DFT results

| Compound | Case | Method | Remark | Result |
|---|---|---|---|---|
| bare Ru(10-10) | reaction MoO2Cl2 → MoOCl2* + O* at a full inhibitor layer of aniline (bound by aniline → C6H6N* + ½ H2; 3.3 per nm²), 0.92 nm² cell, gas at 10 Pa | transition-state theory on r2SCAN+rVV10 | not checked against measurements; an unconfirmed saddle; r2SCAN+rVV10's magnetism here may be an artefact; the inhibitors move aside, over an unknown barrier; with estimated vibrations | log10 of the reverse rate constant in s⁻¹ (400 °C) 12.5; log10 of the forward rate per site in s⁻¹, ignoring the reverse reaction (400 °C) 4.2 |
| amorphous SiO2 with 4.1 OH per nm² | reaction [C6H6O3P]* + Ru(tmm)(CO)3 → [C6H6O3P]Ru(tmm)(CO)2* + CO (Ru(tmm)(CO)3 = tricarbonyl(trimethylenemethane)ruthenium) at a full inhibitor layer of phenylphosphonic acid (bound by PhPO3H2 + OH* → PC6H6O3* + H2O; 3.4 per nm²), 1.45 nm² cell | ωB97M-V//r2SCAN+rVV10 | not checked against measurements; an unconfirmed saddle; one patch of a glass that a learned potential made; the slab has a lower form | transition-state energy (relative to the separated reactants) 0.98 eV; activation barrier (from the adsorbed state) 1.64 eV |
| clean W(110) surface | H2 adsorbed on a full inhibitor layer of pyrrole (bound by pyrrole → C4H4N* + ½ H2; 4.7 per nm²), 1.48 nm² supercell, gas pressure 10 Pa | transition-state theory on optB88-vdW//r2SCAN+rVV10 | r2SCAN+rVV10 missed its lab check on layers' densities and losses | log10 of the equilibrium fractional coverage by the intact molecule, ignoring reactions (250 °C) -10.4 |
| a-HfO₂ (6.7 OH/nm²) | reaction Hf(OiPr)4 → Hf(OiPr)3* + OiPr* (Hf(OiPr)4 = tetraisopropoxohafnium), surface cell area 2.39 nm² | HSE06-D3(BJ)//r2SCAN+rVV10 | not checked against measurements; one patch of a glass that a learned potential made; other bonds change too | reaction energy (from the separated reactants to the adsorbed products) -2.95 eV |
| bare Cu(111) | reaction CoCp(CO)2 → Co(CO)2* + C5H5* (CoCp(CO)2 = dicarbonyl(cyclopentadienyl)cobalt), 0.88 nm² cell | rev-vdW-DF2//r2SCAN+rVV10 | r2SCAN+rVV10 missed its lab check on barriers; a lower path may exist; a structure isn't fully relaxed; its electronic state is in doubt; the path was followed in a higher electronic state; the saddle may be that of another motion | activation barrier (from the adsorbed state) 0.62 eV; transition-state energy (relative to the separated reactants) -0.29 eV |
| bare TiN(100) slab | tricarbonyl(cycloheptatriene)molybdenum adsorbed on a full inhibitor layer of acetylacetone (enol) (bound by Hacac → C5H7O2* + ½ H2; 3.4 per nm²), surface cell area 1.78 nm² | rev-vdW-DF2//r2SCAN+rVV10 | not checked against measurements; its electronic state is in doubt | molecular adsorption energy (negative if bound) -0.52 eV |
| a-Al₂O₃ (7.2 OH/nm²) | reaction O-H* + SiMe2(NMe2)2 → O-SiMe2(NMe2)* + HNMe2 (SiMe2(NMe2)2 = bis(dimethylamino)dimethylsilane), surface cell area 1.11 nm² | ωB97M-V//r2SCAN+rVV10 | not checked against measurements; one patch of a glass that a learned potential made; the slab has a lower form | reaction energy (from the separated reactants to the adsorbed products) -1.68 eV; desorption energy of the gaseous product 0.49 eV |
| amorphous Si₃N₄ surface with 4.3 NH₂ nm⁻² and 4.3 NH nm⁻² | reaction Si(NCO)4 → SiC4N4O4* (in which the surface's Si-N bond parts), 1.16 nm² supercell, gas pressure 10 Pa | transition-state theory on rev-vdW-DF2//r2SCAN+rVV10 | this method missed its lab check on sticking probabilities; its edge-sharing tetrahedra may be unusually reactive; one patch of a glass that a learned potential made; the adsorbed and transition states count from slightly different forms of the surface; the product can fall back, so it assumes a further step that takes 1 s; the reference surface relaxed to a lower form; the slab has a lower form; the surface rearranged as it relaxed; with estimated vibrations | log10 of the net rate per site in s⁻¹, ignoring competing reactions (150 °C) -3.7; log10 of the net rate per site in s⁻¹, ignoring competing reactions (250 °C) -3.8; log10 of the net rate per site in s⁻¹, ignoring competing reactions (350 °C) -4.1; log10 of the net rate per site in s⁻¹, ignoring competing reactions (450 °C) -5.6 |
| clean Mo(110) surface | reaction Si(OH)(OtBu)3 → Si(OtBu)3* + OH* (Si(OH)(OtBu)3 = tris(tert-butoxy)(hydroxy)silane) at a full inhibitor layer of aniline (bound by aniline → C6H6N* + ½ H2; 2.6 per nm²), less one molecule per cell,, surface cell area 1.54 nm² | optB88-vdW//r2SCAN+rVV10 | not checked against measurements; from a constrained structure, not a true saddle | transition-state energy (relative to the separated reactants) 0.24 eV; activation barrier (from the adsorbed state) 1.82 eV; shift of the transition-state energy by the inhibitor (inhibited less uninhibited surface, each at its best site) 1.96 eV |